| Crystal | Space group | Case | Method | Remark | Result |
|---|---|---|---|---|---|
| rhombohedral B14 O1 | R3m, #160 | - | r2SCAN | - | formation energy -0.13 eV per atom |
| tetragonal Ba1 Hf1 N6 Sr4 Zn2 | P4/nmm, #129 | - | PBEsol | - | net magnetic moment 0.00 μB per atom |
| tetragonal B2 Co1 Fe2 | P4/mbm, #127 | - | r2SCAN | - | theoretical band gap 0.00 eV |
| FeNiAs4 | P2/m | (110) surface, slab: large | r2SCAN | - | adsorption energy of H by r2SCAN -0.24 eV |
| Sr12Ga8Al6O32Te | I-4 | Na on Sr's site | r²SCAN, against HSE06's band edges | - | defect's acceptor level, above the valence-band top 1.25 eV; defect's deepest level, from the nearer band edge 1.10 eV |
| monoclinic Bi1 Cu16 O32 Y7 | P2, #3 | - | HSE06 | - | theoretical band gap 1.78 eV |
| trigonal Cs2 S9 Sc6 | P3̄1m, #162 | - | r2SCAN | - | volume 24.1 Å³ per atom |
| monoclinic As4 Be2 Si1 Sn1 | Pc, #7 | - | r2SCAN | - | energy above competing phases 31 meV/atom |
| Mo4PdInN2 | P2/m | - | r2SCAN | - | net magnetic moment 0.00 μB per atom |
| cubic C1 Cu2 Si1 W3 | Fd3̄m, #227 | - | r2SCAN | - | density 13.99 g/cm³; energy above competing phases -17 meV/atom; cohesive energy 6.42 eV/atom; states at Fermi level 0.06 per eV per atom |
| orthorhombic H4 In1 K1 | Pnma, #62 | (211) surface | r2SCAN | perhaps lowered by a distortion | surface energy 0.14 J/m² |
| trigonal Cr2 Ge3 Mo1 O18 Sr6 | P3̄m1, #164 | - | HSE06 | - | theoretical least direct gap 2.37 eV |